DFT-r2SCAN predicts that Ca$_{2}$PbO$_{3}$ in P$\bar{3}$m1 has a hole effective mass m$_{h}$* harmonically averaged over directions of 0.728 m_e, a G$_{H}$ of 64.17 GPa, an aggregate Young's modulus Y (VRH) of 161.0 GPa, an elastic tensor component C$_{11}$ of 190.1 GPa and an elastic tensor component C$_{12}$ of 62.22 GPa.
r2SCAN+SOC gives VO in P$\bar{6}$2m (in the unit cell of TiO) (remark: doubtful: the run may have ended in a false, metastable or unconverged electronic or spin state) an electronic DOS in a window of about ±0.2 eV centered on the Fermi energy of 0.926 states/eV per atom and a largest local spin magnetic moment μ$_{spin}$ of 1.191 μ_B.
DFT-r2SCAN predicts that Cs4BeAsP in R3m has an average electron effective mass of 0.35 m_e.
rVV10 predicts that HfVPtS6 in Cm has a bulk elastic modulus of 42 GPa.
As measured, FeB (Pnma) has a band gap of 0 eV (a metal, no gap). DFT-HSE06 predicts that β-FeB has a theoretical band gap of 0.00 eV.
DFT-r2SCAN gives MnIrCoGe in F$\bar{4}$3m an elastic tensor component C$_{12}$ of 183.6 GPa, an elastic tensor component C$_{44}$ of 112.2 GPa, a largest local spin magnetic moment μ$_{spin}$ of 3.545 μ_B, an isotropic Poisson ratio (VRH) of 0.336, a longitudinal acoustic velocity (polycrystalline average) of 5.150 km/s and a speed of sound (shear waves, polycrystal) of 2.561 km/s.
DFT-PBEsol gives NiCoSn$_{4}$ in I422 an atomic volume of 18.0 Å³ per atom.
DFT-HSE06 predicts that InAl$_{5}$P$_{2}$As$_{4}$ in P3m1 (at 0.5 GPa) has an average electron effective mass of 0.33 m_e.
MACE-MPA-0 (machine-learned potential) gives NaBaCoH$_{6}$ in F$\bar{4}$3m an atomic volume of 12.3 Å³ per atom.
PET-MAD-S 1.6 (machine-learned potential) gives InGaAlP3 in P3m1 a bulk elastic modulus of 74 GPa.
DFT-r2SCAN gives NbTa$_{3}$Co$_{7}$Cu in P3m1 ([1$\bar{1}$00], [0001] shear strain component = +1.5%) a theoretical band gap of 0.00 eV.
optB88-vdW predicts that Hf$_{2}$RePt in P4/mmm has a lowest zone-center optical phonon frequency (negative if imaginary) of 92.52 cm⁻¹.
DFT-PBEsol predicts that PuB$_{2}$C in R$\bar{3}$m has an electronic DOS in a window of about ±0.4 eV centered on the Fermi energy of 1.298 states/eV per atom, a degree of spin polarisation around E$_{F}$ of 80.66 % and a largest local spin magnetic moment μ$_{spin}$ of 4.266 μ_B.
DFT-HSE06 gives Cu$_{4}$Zn$_{2}$SiGeS$_{8}$ in Amm2 a theoretical band gap of 1.95 eV.
r2SCAN-L predicts that PtCu$_{3}$Al$_{6}$ in P3m1 has an electronic DOS in a window of about ±0.2 eV centered on the Fermi energy of 0.280 states/eV per atom.
HSE06+D3(BJ) predicts that W$_{3}$ZrS$_{6}$Te$_{2}$ in Imm2 (+2% [001] uniaxial strain) has an electronic DOS in a window of about ±0.4 eV centered on the Fermi energy of 0.226 states/eV per atom, a total energy per atom referenced to zero strain of 4.697 meV atom⁻¹ and a uniaxial stress (+ tensile, − compressive) of 3.812 GPa.
DFT-r2SCAN gives Ga$_{3}$AlPAs$_{3}$ in P3m1 an atomic volume of 22.1 Å³ per atom.
DFT-PBEsol predicts that Mg2CdZnTe4 in Cm (-1% uniaxial strain along [001]) has an atomic volume of 32.1 Å³ per atom.
DFT-PBEsol predicts that NbMo2SiC4 in P3m1 (P3m1 order with 10% unlike pairs) has a heat of formation of 0.29 eV per atom.
DFT-HSE06 predicts that BaIn$_{2}$B$_{2}$O$_{7}$ in Cmcm has a theoretical smallest valence-to-conduction band gap at the same k-point of 4.756 eV.
HISS gives BaSrPb in P4/nmm (on the lattice of BaCaPb) an elastic tensor component C$_{33}$ of 57.91 GPa, an elastic tensor component C$_{44}$ of 12.82 GPa, an isotropic Poisson ratio (VRH) of 0.285, a longitudinal acoustic velocity (polycrystalline average) of 2.998 km/s, a speed of sound (shear waves, polycrystal) of 1.643 km/s and a Debye temperature from elastic wave velocities of 159.5 K.
DFT (LDA) predicts that PdSi$_{2}$ in I4/mmm has an electronic DOS in a window of about ±0.2 eV centered on the Fermi energy of 0.445 states/eV per atom and an average v$_{F}$ of 7.102 10⁵ m/s.
PET-OMat-S+D3(BJ) (machine-learned potential) predicts that HgF in I4/mmm (at 0.5 GPa) has a lowest zone-center optical phonon frequency (negative if imaginary) of 40.83 cm⁻¹.
r2SCAN+D3(BJ) predicts that Pt$_{3}$SeS$_{3}$Te$_{2}$ in P3m1 (67% unlike-species pairs, P3m1 ordering) has an electronic DOS in a window of about ±0.4 eV centered on the Fermi energy of 0.256 states/eV per atom and a total energy minus that of the P3m1 configuration in which 33% of pairs are unlike of -8.966 meV atom⁻¹.